DFT results

Q: What does r2SCAN+rVV10 give for a surface O atom (bonded to 2 Ti, and to Si of the adsorbate; 0.9 Å below the adsorbate-free surface's top heavy atom) beside intact adsorbed Si(nPr)(OMe)3 on hydroxylated anatase TiO2(001) at a terminal OH coverage of 4.7 nm⁻² (coverage 0.78 per nm²) (remark: the real surface's full reconstruction is left out)?
A: The d_min(O–Ti) is 1.95 angstrom, the maximum O–Ti bond length is 2.02 angstrom and the r(O_surf–Si_ads) is 1.71 angstrom.